Simulation summary

Within r²SCAN with spin–orbit coupling, p-type carriers in L12 ZrPt$_{3}$ in Pm$\bar{3}$m (remark: The undoped crystal's own electrons and holes change the coefficient by 10 μV/K or more up to 10²⁰ per cm³ at 300 K, up to 10²⁰ at 600 K and up to 10²⁰ at 900 K, and the second set's often at heavier doping and lower temperature too. Those values, of which some even have their sign reversed, hang on the overlap, and on giving electrons and holes the same relaxation time. HSE06 gives these bands no gap) is found to have an absolute Seebeck coefficient S(T = 900 K) at doping level N = 1e+18 cm⁻³ of -24 μV/K, an absolute Seebeck coefficient S(T = 900 K) at doping level N = 1e+19 cm⁻³ of -23 μV/K, an absolute Seebeck coefficient S(T = 900 K) at doping level N = 1e+20 cm⁻³ of -21 μV/K and an absolute Seebeck coefficient S(T = 900 K) at doping level N = 1e+21 cm⁻³ of 9 μV/K.
Within HSE06 with spin–orbit coupling, p-type carriers in BaAg$_{2}$GeSe$_{3}$S in P1 is found to have an absolute Seebeck coefficient S(T = 900 K) at doping level N = 1e+18 cm⁻³ of 518 μV/K, an absolute Seebeck coefficient S(T = 900 K) at doping level N = 1e+19 cm⁻³ of 324 μV/K and an absolute Seebeck coefficient S(T = 900 K) at doping level N = 1e+20 cm⁻³ of 146 μV/K.
N-type carriers in ordered W$_{0.5}$Mo$_{0.5}$Se$_{1.5}$S$_{0.5}$ in P$\bar{6}$m2 was studied in HSE06 with spin–orbit coupling, where its absolute Seebeck coefficient S(T = 900 K) at doping level N = 1e+18 cm⁻³ equals -440 μV/K, its absolute Seebeck coefficient S(T = 900 K) at doping level N = 1e+19 cm⁻³ equals -333 μV/K and its absolute Seebeck coefficient S(T = 900 K) at doping level N = 1e+20 cm⁻³ equals -146 μV/K.
N-type carriers in Cs$_{2}$BeF$_{4}$ in Pnma was studied in HSE06 with spin–orbit coupling, where its absolute Seebeck coefficient S(T = 900 K) at doping level N = 1e+18 cm⁻³ equals -536 μV/K, its absolute Seebeck coefficient S(T = 900 K) at doping level N = 1e+19 cm⁻³ equals -339 μV/K and its absolute Seebeck coefficient S(T = 900 K) at doping level N = 1e+20 cm⁻³ equals -158 μV/K.
N-type carriers in WS$_{2}$ in P$\bar{6}$m2 was studied in HSE06 with spin–orbit coupling, where its absolute Seebeck coefficient S(T = 900 K) at doping level N = 1e+18 cm⁻³ equals -746 μV/K, its absolute Seebeck coefficient S(T = 900 K) at doping level N = 1e+19 cm⁻³ equals -548 μV/K, its absolute Seebeck coefficient S(T = 900 K) at doping level N = 1e+20 cm⁻³ equals -351 μV/K and its absolute Seebeck coefficient S(T = 900 K) at doping level N = 1e+21 cm⁻³ equals -164 μV/K.
Electrons in CdSnAsP in Cc was studied in r²SCAN with spin–orbit coupling (remark: The undoped crystal's own electrons and holes change the coefficient by 10 μV/K or more up to 10¹⁸ per cm³ at 900 K, and the second set's often at heavier doping and lower temperature too. Those values hang on the gap, and on giving electrons and holes the same relaxation time. r2SCAN usually makes a gap too narrow. HSE06 gives these bands a gap of 0.74 eV), where its absolute Seebeck coefficient S(T = 900 K) at doping level N = 1e+18 cm⁻³ equals -189 μV/K and its absolute Seebeck coefficient S(T = 900 K) at doping level N = 1e+19 cm⁻³ equals -122 μV/K.
Within r²SCAN with spin–orbit coupling, holes in Bi3ScO7 in C2221 (remark: The undoped crystal's own electrons and holes change the coefficient by 10 μV/K or more up to 10²⁰ per cm³ at 300 K, up to 10²¹ at 600 K and up to 10²¹ at 900 K, and the second set's often at heavier doping and lower temperature too. Those values, of which some even have their sign reversed, hang on the overlap, and on giving electrons and holes the same relaxation time. r2SCAN can close a real gap. HSE06 gives these bands a gap of 0.12 eV) is found to have an absolute Seebeck coefficient S(T = 900 K) at doping level N = 1e+18 cm⁻³ of -18 μV/K, an absolute Seebeck coefficient S(T = 900 K) at doping level N = 1e+19 cm⁻³ of -17 μV/K, an absolute Seebeck coefficient S(T = 900 K) at doping level N = 1e+20 cm⁻³ of -7 μV/K and an absolute Seebeck coefficient S(T = 900 K) at doping level N = 1e+21 cm⁻³ of 65 μV/K.
Within r²SCAN with spin–orbit coupling, n-type carriers in YAgTe$_{2}$ in P$\bar{4}$2$_{1}$m (remark: The undoped crystal's own electrons and holes change the coefficient by 10 μV/K or more up to 10¹⁸ per cm³ at 900 K, and the second set's often at heavier doping and lower temperature too. Those values hang on the gap, and on giving electrons and holes the same relaxation time. r2SCAN usually makes a gap too narrow. HSE06 gives these bands a gap of 1.38 eV) is found to have an absolute Seebeck coefficient S(T = 900 K) at doping level N = 1e+18 cm⁻³ of -654 μV/K, an absolute Seebeck coefficient S(T = 900 K) at doping level N = 1e+19 cm⁻³ of -486 μV/K, an absolute Seebeck coefficient S(T = 900 K) at doping level N = 1e+20 cm⁻³ of -298 μV/K and an absolute Seebeck coefficient S(T = 900 K) at doping level N = 1e+21 cm⁻³ of -143 μV/K.
N-type carriers in LiPrGe in P$\bar{6}$2m was studied in HSE06, where its absolute Seebeck coefficient S(T = 900 K) at doping level N = 1e+18 cm⁻³ equals -33 μV/K, its absolute Seebeck coefficient S(T = 900 K) at doping level N = 1e+19 cm⁻³ equals -39 μV/K, its absolute Seebeck coefficient S(T = 900 K) at doping level N = 1e+20 cm⁻³ equals -73 μV/K and its absolute Seebeck coefficient S(T = 900 K) at doping level N = 1e+21 cm⁻³ equals -33 μV/K.
Electrons in BaHgSn in P63/mmc was studied in HSE06 with spin–orbit coupling, where its absolute Seebeck coefficient S(T = 900 K) at doping level N = 1e+18 cm⁻³ equals -33 μV/K, its absolute Seebeck coefficient S(T = 900 K) at doping level N = 1e+19 cm⁻³ equals -36 μV/K, its absolute Seebeck coefficient S(T = 900 K) at doping level N = 1e+20 cm⁻³ equals -61 μV/K and its absolute Seebeck coefficient S(T = 900 K) at doping level N = 1e+21 cm⁻³ equals -104 μV/K.
Within r²SCAN with spin–orbit coupling, n-type carriers in hexagonal Pd$_{2}$Ge (remark: The undoped crystal's own electrons and holes change the coefficient by 10 μV/K or more up to 10²¹ per cm³ at 300 K, up to 10²¹ at 600 K and up to 10²¹ at 900 K, and the second set's often at heavier doping and lower temperature too. Those values, of which some even have their sign reversed, hang on the overlap, and on giving electrons and holes the same relaxation time. HSE06 gives these bands no gap) is found to have an absolute Seebeck coefficient S(T = 900 K) at doping level N = 1e+18 cm⁻³ of 10 μV/K, an absolute Seebeck coefficient S(T = 900 K) at doping level N = 1e+19 cm⁻³ of 10 μV/K, an absolute Seebeck coefficient S(T = 900 K) at doping level N = 1e+20 cm⁻³ of 10 μV/K and an absolute Seebeck coefficient S(T = 900 K) at doping level N = 1e+21 cm⁻³ of 9 μV/K.
Within HSE06 with spin–orbit coupling, n-type carriers in BeSnN$_{2}$ in Pna2$_{1}$ is found to have an absolute Seebeck coefficient S(T = 900 K) at doping level N = 1e+18 cm⁻³ of -465 μV/K, an absolute Seebeck coefficient S(T = 900 K) at doping level N = 1e+19 cm⁻³ of -271 μV/K and an absolute Seebeck coefficient S(T = 900 K) at doping level N = 1e+20 cm⁻³ of -108 μV/K.